Simulation summary

According to r2SCAN+rVV10, C9H16O5Si2 [C2/c, #15] has a B0 of 12 GPa. According to r²SCAN, Sc2PtAl3 [P63/mmc, #194] has a B0 of 121 GPa.